Simulation summary

With r2SCAN meta-GGA, we obtain for BaSi (Pnma) an absorptive part ε2 of the interband dielectric function averaged from 800 to 2500 nm of 12.
With r2SCAN meta-GGA, we obtain for Al4 Co1 Sr1 (Pmma) an absorptive part ε2 of the interband dielectric function averaged from 800 to 2500 nm of 18.
With r2SCAN meta-GGA, we obtain for LaScCu2 (R-3m) an absorptive part ε2 of the interband dielectric function averaged from 800 to 2500 nm of 34.
With r2SCAN meta-GGA, we obtain for Co2 Ni2 Pt1 (C2/m) an absorptive part ε2 of the interband dielectric function averaged from 800 to 2500 nm of 48.
With r2SCAN meta-GGA, we obtain for Ge1 Mn4 V3 (Pmmm) an absorptive part ε2 of the interband dielectric function averaged from 800 to 2500 nm of 26.
Calculations on C1 Nb3 Se3 (P21/m) with r2SCAN meta-GGA yield an absorptive part ε2 of the interband dielectric function averaged from 800 to 2500 nm of 23.
With r2SCAN meta-GGA, we obtain for Au1 Cu4 (C2/m) an absorptive part ε2 of the interband dielectric function averaged from 800 to 2500 nm of 20.
Calculations on Ru4 Ti1 V3 (Pmmm) with r2SCAN meta-GGA yield an absorptive part ε2 of the interband dielectric function averaged from 800 to 2500 nm of 35.
With r2SCAN meta-GGA, we obtain for Ir1 Ni2 Sb1 (P4/mmm) an absorptive part ε2 of the interband dielectric function averaged from 800 to 2500 nm of 34.
With r2SCAN meta-GGA, we obtain for ScZrNi (Pnma) an absorptive part ε2 of the interband dielectric function averaged from 800 to 2500 nm of 30.
With r²SCAN+rVV10, we obtain for La2 Sb1 Te1 (R-3m) an absorptive part ε2 of the interband dielectric function averaged from 800 to 2500 nm of 0.40.
Calculations on Hf1 Pt6 Zn1 (P4/mmm) with r2SCAN meta-GGA yield an absorptive part ε2 of the interband dielectric function averaged from 800 to 2500 nm of 31.
With r2SCAN meta-GGA, we obtain for Fe4 Ni1 Pt1 (Pmmm) an absorptive part ε2 of the interband dielectric function averaged from 800 to 2500 nm of 29.
With r2SCAN meta-GGA, we obtain for Hf3Ni2PtZn3 (P-62m) an absorptive part ε2 of the interband dielectric function averaged from 800 to 2500 nm of 35.
With r2SCAN meta-GGA, we obtain for B1 Ir1 La1 (Cmce) an absorptive part ε2 of the interband dielectric function averaged from 800 to 2500 nm of 28.
Calculations on In15GaBi4 (P4/mmm) with r²SCAN+rVV10 yield an absorptive part ε2 of the interband dielectric function averaged from 800 to 2500 nm of 79.
Calculations on Au1 Pd3 Zr2 (P4mm) with r2SCAN meta-GGA yield an absorptive part ε2 of the interband dielectric function averaged from 800 to 2500 nm of 19.
Calculations on Nb2VFe (P4/mmm) with r2SCAN meta-GGA yield an absorptive part ε2 of the interband dielectric function averaged from 800 to 2500 nm of 59.
With r2SCAN meta-GGA, we obtain for Ga2 Mg1 Rh2 Zn2 (R-3m) an absorptive part ε2 of the interband dielectric function averaged from 800 to 2500 nm of 23.
Calculations on BiSb (R-3m) with r²SCAN+rVV10 yield an absorptive part ε2 of the interband dielectric function averaged from 800 to 2500 nm of 65.
With r2SCAN meta-GGA, we obtain for Au4 Sc1 Zr1 (P4/mmm) an absorptive part ε2 of the interband dielectric function averaged from 800 to 2500 nm of 16.
With r2SCAN meta-GGA, we obtain for Mo1 Pd1 Pt1 Rh1 (P4mm) an absorptive part ε2 of the interband dielectric function averaged from 800 to 2500 nm of 58.
With r2SCAN meta-GGA, we obtain for YbGa4 (I4/mmm) an absorptive part ε2 of the interband dielectric function averaged from 800 to 2500 nm of 44.
Calculations on Ir1 N1 V2 (R3m) with r2SCAN meta-GGA yield an absorptive part ε2 of the interband dielectric function averaged from 800 to 2500 nm of 54.